When a missing O atom at the (100) 180° domain wall of ferroelectric orthorhombic HfO2 (space group Pca2₁) (unflipped tetragonal distortion, zero polar-layer shift across the wall, q = +2, defect at x = 0.25, y = 0.25, z = 0.25 of the nonpolar parent cell, 4-fold O site, areal density 1/(51 Å²) on the wall, wall migration with oxygen remaining in the same tetrahedral hole) is calculated with r2SCAN on r2SCAN+rVV10 geometries (remark: not checked against measurements; depends on the cell's width), the activation energy for motion of an equal area of pristine domain wall is 0.321 eV.
When the gas-phase dissociative ionization e⁻ + HfCl(OEt) → Hf(OEt)⁺ + Cl + 2 e⁻ is calculated with PBE0-D3(BJ)//ωB97X-D3(BJ) (remark: not checked against measurements; the spin-orbit correction may lower a closed shell slightly too much), the thermodynamic threshold (T = 0 K) is 11.17 eV.
When the cyclo-C(CH2CH3)CH2CHCHCHCH adsorption structure on Mo(111) is calculated with RPBE//rev-vdW-DF2 (remark: the same calculation in rev-vdW-DF2 missed its lab check), the formation energy relative to CH4(g) and H2(g) is 8.25 eV.
We ran RPBE//rev-vdW-DF2 on the reaction Ni(CH2CHCH2)2* → Ni(CH2CHCH2)(CH2CHCH)* + H* on Ni(111) (remark: this method puts whole depositions too far uphill) and found that its reaction energy with each species adsorbed separately is -0.61 eV.
When palladium(II) selenide (PdSe) (P42/m, tetragonal) (structure optimized with r2SCAN) is calculated with PBEsol + Boltzmann transport with a constant mean free path (remark: the same calculation in r2SCAN missed its lab check; its Fermi surface is small, so slight doping could change this greatly; it has a gap, or nearly one, in some functional, so may be no metal), the ordinary R_H (B ∥ a, B → 0, 295 K) is 47.2 ×10⁻¹⁰ m³/C, the weak-field ordinary Hall constant at 295 K for a c-axis field (positive if hole-like) is 7.76 ×10⁻¹⁰ m³/C and the ordinary Hall effect (OHE) coefficient averaged over orientations at 295 K (weak field, negative for electrons) is 34.1 ×10⁻¹⁰ m³/C.
We ran r2SCAN on an iron interstitial defect (Fe_i) in aluminum nitride (AlN) (charge state +2) and found that its smallest eigenvalue of the on-site force-constant matrix of Fe is 21.3 eV/Å², its middle eigenvalue of the on-site force-constant matrix of Fe is 29.8 eV/Å² and its largest eigenvalue of the on-site force-constant matrix of Fe is 29.8 eV/Å².
When the wet-etch step in which aqueous H2PO4⁻ breaks the Si-O bond of the SiO2 cluster model Si(OSiH3)(OH)2-OSiH3 (1 M etchant, 3 more waters treated explicitly, associative channel) is calculated with ωB97M-V/C-PCM//B3LYP-D4 (remark: this method missed its lab check; the change with temperature is unreliable), the log10 k (Eyring, per bond, k in s⁻¹, 80 °C, 1 M etchant) is 3.6 and the log10 k (Eyring, per bond, k in s⁻¹, 160 °C, 1 M etchant) is 3.3.
We ran r2SCAN+rVV10 on La in place of Hf at the 180° domain wall on (010) in polar orthorhombic (Pca21) Hf0.5Zr0.5O2 (with the tetragonal pattern kept and the polar layers in register, cations ordered in planes that alternate along c, at -2% biaxial strain across the polar axis, charge -1, defect at (0, 0, 0) of the non-polar parent's cell, one defect per 53 Å² of wall, wall moving with oxygen staying in its cation tetrahedron) (remark: not checked against measurements) and found that its activation energy for motion of an equal area of pristine domain wall is 0.116 eV.
We ran r2SCAN+rVV10 on rescaled rev-vdW-DF2 geometries on H/W(110) (1.8 hydrogen atoms per square nanometre, energetically most favourable site) (remark: the same calculation in rev-vdW-DF2 missed its lab check on pure metals) and found that its hydrogen adsorption energy E_ads referenced to gas-phase 1/2 H2 (negative values are exothermic) is -0.84 eV.
We ran r2SCAN on the 30° Shockley partial dislocation in indium phosphide (InP) (F-43m, cubic) (Burgers vector 1/6⟨112⟩, line along ⟨110⟩, glide plane (111), core structure: glide set, unreconstructed, dipole array with cores 20 Å apart) (remark: not checked against measurements) and found that its coefficient of ln(R/r_c) in the elastic energy per unit length is 0.104 eV/Å and its excess volume per unit length, mean of the In and P cores is 1.3 Å³/Å.
When a free-standing (-111) slab of monoclinic (P21/c) Hf0.5Zr0.5O2 with 5 cation layers (alternately stacked hafnium and zirconium planes, uncoated) is calculated with one-shot HSE06 on r2SCAN+rVV10 orbitals and geometries (remark: not checked against measurements; the k-mesh can miss a band edge), the E_vac − E_CBM(bulk) averaged over both faces is 2.50 eV.
We ran scalar-relativistic ωB97M-V on the isolated neutral In–Sb diatomic system (lowest state found, referenced to the free atoms) (remark: not checked against measurements) and found that its interatomic potential energy U(r) at r = 1.4 Å is 49.04 eV, its interatomic potential energy U(r) at r = 1.5 Å is 32.03 eV, its interatomic potential energy U(r) at r = 1.6 Å is 20.88 eV, its interatomic potential energy U(r) at r = 1.8 Å is 8.498 eV, its interatomic potential energy U(r) at r = 2 Å is 2.938 eV and its interatomic potential energy U(r) at r = 2.2 Å is 0.379 eV.